unpassivated Ni(111) surface, reaction Ti(NMe2)4 → Ti(NMe2)3* + NMe2* (dissociative adsorption), 0.83 nm² surface cell; r²SCAN+rVV10 (remark: crowded by its periodic images); d(Ti–N) at the TS (bond cleaved): 2.95 Å; lower bound on ν_imag at the transition state: 230 1/cm